| crystal | case | theory | remark | result |
|---|---|---|---|---|
| amorphous Al2O3 with 7.2 OH per nm² | reaction [C4H9O3P]H* + MoOCl4 → [C4H9O3P]MoOCl3* + HCl at a full inhibitor layer of butylphosphonic acid (bound by BuPO3H2 + OH* → PC4H10O3* + H2O; 5.4 per nm²), less one molecule per cell,, 1.11 nm² cell, gas at 10 Pa | transition-state theory on optB88-vdW//r2SCAN+rVV10 | not checked against measurements; one patch of a glass that a learned potential made; the reference layer relaxed to a lower form; the slab has a lower form; with estimated vibrations | activation energy for reaction out of the adsorbed state from the Arrhenius equation at 400 °C 1.04 eV; log10(k/s⁻¹) from the adsorbed state at 400 °C 4.2; log10 of the reactive sticking probability at 400 °C -5.2 |
| H/Si(100)-(2×1) at one H per dimer atom | reaction Si-H* + HfCp(NMe2)3 → Si-Hf(C5H5)(NMe2)2* + HNMe2 (HfCp(NMe2)3 = (cyclopentadienyl)tris(dimethylamido)hafnium), 1.18 nm² cell, gas at 10 Pa | transition-state theory on r2SCAN+rVV10 | this method missed its lab check on sticking probabilities | activation energy for reaction out of the adsorbed state from the Arrhenius equation at 250 °C 0.58 eV; log10 of the prefactor of the reaction from the adsorbed state in s⁻¹ at 250 °C 12.8; log10(k/s⁻¹) from the adsorbed state at 250 °C 7.3; log10 of the reverse rate constant in s⁻¹ at 250 °C 12.2; log10 of the reactive sticking probability at 250 °C -6.3 |
| bare Cu(110) surface | reaction [C4H9S]* + Hf(NMe2)4 → NMe2* + [C4H9S]Hf(NMe2)3 (Hf(NMe2)4 = tetrakis(dimethylamido)hafnium) at a full inhibitor layer of butanethiol (bound by BuSH → C4H9S* + ½ H2; 5.6 per nm²), 1.08 nm² cell, gas at 10 Pa | transition-state theory on optB88-vdW//r2SCAN+rVV10 | not checked against measurements; a structure isn't fully relaxed; a surface atom is drawn up, over an unknown barrier; an inhibitor lifts off the surface, over an unknown barrier; from a constrained structure, not a true saddle; includes a rearrangement of the surface; the top may be a constrained point on the way into the layer; with estimated vibrations | activation energy for reaction out of the adsorbed state from the Arrhenius equation at 250 °C 2.36 eV; log10(k/s⁻¹) from the adsorbed state at 250 °C -12.9; log10 of the reactive sticking probability at 250 °C -25.5 |
| model SiOCH: methylated a-SiO₂, 2.8 Si-CH₃ nm⁻², 1.4 OH nm⁻² | reaction O-H* + Hf(MeCp)2Me(OMe) → O-Hf(MeCp)2Me* + MeOH (Hf(MeCp)2Me(OMe) = methoxo(methyl)bis(methylcyclopentadienyl)hafnium), 1.45 nm² cell, gas at 10 Pa | transition-state theory on HSE06-D3(BJ)//r2SCAN+rVV10 | r2SCAN+rVV10 missed its lab check on sticking probabilities; one patch of a glass that a learned potential made; the slab may have a lower form | activation energy for reaction out of the adsorbed state from the Arrhenius equation at 250 °C 0.52 eV; log10(k/s⁻¹) from the adsorbed state at 250 °C 7.1; log10 of the reverse rate constant in s⁻¹ at 250 °C 11.6; log10 of the reactive sticking probability at 250 °C -2.7 |
| amorphous Si₃N₄ with surface densities of 4.3 NH₂ and 4.3 NH per nm² | reaction N-H* + MoO2Cl2 → N-MoO2Cl* + HCl at a full inhibitor layer of dichlorodimethylsilane (bound by SiMe2Cl2 + H* → SiC2H6Cl* + HCl; 2.6 per nm²), 1.16 nm² cell, gas at 10 Pa | transition-state theory on HSE06-D3(BJ)//r2SCAN+rVV10 | not checked against measurements; its edge-sharing tetrahedra may be unusually reactive; one patch of a glass that a learned potential made; the slab has a lower form; with estimated vibrations | activation energy for reaction out of the adsorbed state from the Arrhenius equation at 400 °C 1.30 eV; log10(k/s⁻¹) from the adsorbed state at 400 °C 3.5; log10 of the reverse rate constant in s⁻¹ at 400 °C 9.7; log10 of the reactive sticking probability at 400 °C -8.1 |
| clean (100) surface of TiN | reaction RuCp2 → C10H9Ru* + H* (by C-H scission, on the surface's metal atoms; RuCp2 = bis(cyclopentadienyl)ruthenium), 1.16 nm² cell, gas at 10 Pa | transition-state theory on optB88-vdW//r2SCAN+rVV10 | r2SCAN+rVV10 missed its lab check on sticking probabilities | activation energy for reaction out of the adsorbed state from the Arrhenius equation at 250 °C 1.27 eV; log10(k/s⁻¹) from the adsorbed state at 250 °C 0.2; log10 of the reactive sticking probability at 250 °C -9.6 |
| amorphous HfO₂ surface bearing 6.7 OH groups per nm² | reaction O-H* + MoCl5 → O-MoCl4* + HCl at a full inhibitor layer of bis(dimethylamino)dimethylsilane (bound by SiMe2(NMe2)2 + H* → SiC4H12N* + C2H7N; 1.7 per nm²), 1.19 nm² cell, gas at 10 Pa | transition-state theory on optB88-vdW//r2SCAN+rVV10 | not checked against measurements; from a constrained structure, not a true saddle; one patch of a glass that a learned potential made; with estimated vibrations | activation energy for reaction out of the adsorbed state from the Arrhenius equation at 400 °C 0.30 eV; log10(k/s⁻¹) from the adsorbed state at 400 °C 8.5; log10 of the reactive sticking probability at 400 °C -2.4 |
| amorphous TiO₂ surface bearing 4.1 OH groups per nm² | reaction C4H10O3P* + H2O → BuPO3H2 + OH* at a full inhibitor layer of butylphosphonic acid (bound by BuPO3H2 + OH* → PC4H10O3* + H2O; 3.4 per nm²), 1.46 nm² cell, gas at 10 Pa | transition-state theory on optB88-vdW//r2SCAN+rVV10 | r2SCAN+rVV10 missed its lab check on layers' densities and losses; an unconfirmed saddle; one patch of a glass that a learned potential made; the products lie above the transition state; the saddle covers only an earlier part of the step; the saddle covers only part of the step; the top comes before the co-reactant splits; with estimated vibrations | activation energy for reaction out of the adsorbed state from the Arrhenius equation at 250 °C 0.84 eV; log10(k/s⁻¹) from the adsorbed state at 250 °C 6.7; log10 of the reactive sticking probability at 250 °C -14.7 |
| bare W(110) surface | reaction HfCl4 → HfCl3* + Cl* at a full inhibitor layer of butylphosphonic acid (bound by BuPO3H2 → PC4H10O3* + ½ H2; 5.4 per nm²), 1.48 nm² cell, gas at 10 Pa | transition-state theory on optB88-vdW//r2SCAN+rVV10 | not checked against measurements; from a constrained structure, not a true saddle; the inhibitors move aside, over an unknown barrier; the top may be a constrained point on the way into the layer; with estimated vibrations | activation energy for reaction out of the adsorbed state from the Arrhenius equation at 250 °C 1.97 eV; log10(k/s⁻¹) from the adsorbed state at 250 °C -6.8; log₁₀ of the forward reaction rate per surface site (s⁻¹) at 250 °C, back reaction ignored -14.7 |
| hydroxylated m-ZrO₂(1̄11) surface (4.5 bridging OH/nm²) | reaction O-H* + RuCpEt(CO)2 → O-RuEt(CO)2* + CpH (RuCpEt(CO)2 = dicarbonyl(cyclopentadienyl)(ethyl)ruthenium), 1.33 nm² cell, gas at 10 Pa | transition-state theory on optB88-vdW//r2SCAN+rVV10 | r2SCAN+rVV10 missed its lab check on sticking probabilities | activation energy for reaction out of the adsorbed state from the Arrhenius equation at 250 °C 1.02 eV; log10(k/s⁻¹) from the adsorbed state at 250 °C 3.7; log10 of the reverse rate constant in s⁻¹ at 250 °C 12.0; log10 of the reactive sticking probability at 250 °C -9.3 |
| bare Ru(0001) | reaction [C5H5N]* + Ru(PhEt)(Et-chd) → [C5H5N]Ru(PhEt)* + Et-chd (Ru(PhEt)(Et-chd) = (1-ethyl-1,4-cyclohexadiene)(ethylbenzene)ruthenium) at a full inhibitor layer of pyridine (bound by pyridine → pyridine*; 2.5 per nm²), 1.57 nm² cell, gas at 10 Pa | transition-state theory on rev-vdW-DF2//r2SCAN+rVV10 | not checked against measurements; from a constrained structure, not a true saddle; with estimated vibrations | activation energy for reaction out of the adsorbed state from the Arrhenius equation at 250 °C 2.06 eV; log10(k/s⁻¹) from the adsorbed state at 250 °C -4.8; log10 of the reactive sticking probability at 250 °C -16.2 |
| Mo(110) with a (2×1) overlayer of 0.5 ML O in threefold hollow sites | reaction BuSH → SBu* + H* (by S-H scission, on the surface's metal atoms; BuSH = butanethiol), 1.12 nm² cell, gas at 10 Pa | transition-state theory on r2SCAN+rVV10 | this method missed its lab check on sticking probabilities; with estimated vibrations | activation energy for reaction out of the adsorbed state from the Arrhenius equation at 250 °C 0.27 eV; log10 of the prefactor of the reaction from the adsorbed state in s⁻¹ at 250 °C 12.7; log10(k/s⁻¹) from the adsorbed state at 250 °C 10.1; log10 of the reverse rate constant in s⁻¹ at 250 °C -0.1; log10 of the reactive sticking probability at 250 °C 0.0 |
| bare Co(0001) surface | reaction MoO2Cl2 → MoOCl2* + O* at a full inhibitor layer of acetylacetone (enol) (bound by Hacac → C5H7O2* + ½ H2; 2.7 per nm²), 1.47 nm² cell, gas at 10 Pa | transition-state theory on r2SCAN+rVV10 | not checked against measurements; from a constrained structure, not a true saddle; the adsorbed precursor is ionized, so this holds only at about one per cell; the inhibitors move aside, over an unknown barrier; the top may be a constrained point on the way into the layer; with estimated vibrations | activation energy for reaction out of the adsorbed state from the Arrhenius equation at 400 °C 0.64 eV; log10 of the prefactor of the reaction from the adsorbed state in s⁻¹ at 400 °C 12.8; log10(k/s⁻¹) from the adsorbed state at 400 °C 8.0; log₁₀ of the forward reaction rate per surface site (s⁻¹) at 400 °C, back reaction ignored 0.1 |
| hydroxylated rutile SnO2(110), with 4.7 terminal OH and 4.7 bridging OH per nm² | reaction OH* + BuSH → SBu* + H2O (BuSH = butanethiol), 1.29 nm² cell, gas at 10 Pa | transition-state theory on r2SCAN+rVV10 | this method missed its lab check on sticking probabilities; sensitive to the slab's thickness | activation energy for reaction out of the adsorbed state from the Arrhenius equation at 250 °C 1.23 eV; log10 of the prefactor of the reaction from the adsorbed state in s⁻¹ at 250 °C 11.3; log10(k/s⁻¹) from the adsorbed state at 250 °C -0.5; log10 of the reverse rate constant in s⁻¹ at 250 °C -0.5; log10 of the reactive sticking probability at 250 °C -12.3 |
| bare Pt(111) | reaction HfCpCl3 → HfCl3* + C5H5* (HfCpCl3 = trichloro(cyclopentadienyl)hafnium), 1.07 nm² cell, gas at 10 Pa | transition-state theory on rev-vdW-DF2//r2SCAN+rVV10 | this method missed its lab check on sticking probabilities; a lower path may exist; its electronic state is in doubt; the saddle covers only part of the step; with estimated vibrations | activation energy for reaction out of the adsorbed state from the Arrhenius equation at 250 °C 0.66 eV; log10(k/s⁻¹) from the adsorbed state at 250 °C 6.3; log10 of the reverse rate constant in s⁻¹ at 250 °C -8.4; log10 of the reactive sticking probability at 250 °C 0.0 |
| amorphous MoO₃ with 4.1 OH/nm² (model of the native oxide on Mo) | reaction OH* + EtOH → OEt* + H2O (EtOH = ethanol), 1.46 nm² cell, gas at 10 Pa | transition-state theory on r2SCAN+rVV10 | this method missed its lab check on sticking probabilities; one patch of a glass that a learned potential made | activation energy for reaction out of the adsorbed state from the Arrhenius equation at 250 °C 0.90 eV; log10 of the prefactor of the reaction from the adsorbed state in s⁻¹ at 250 °C 12.6; log10(k/s⁻¹) from the adsorbed state at 250 °C 3.9; log10 of the reactive sticking probability at 250 °C -3.1 |